DFT results

HSE06 on r²SCAN geometries predicts that an O atom (bonded to 4 Zn at 1.91 to 2.08 Å) in amorphous InGaZnO4 (cooled at 270 K/ps) (defect-free, quenched sample 2) (remark: such values missed their lab check; a learned potential made the glass) has a ¹⁷O quadrupolar coupling constant C_Q of 2.99 MHz.